DFT results

Within r2SCAN, FeNi5 in P-62m is found to have a net magnetic moment μ of 1.08 μB per atom.
K3WO4F in P-43m was studied in HSE06 (remark: doubtful: two programs disagree under PBEsol), where its ⟨d⟩ from the W site to its 4 NNs equals 1.779 Å.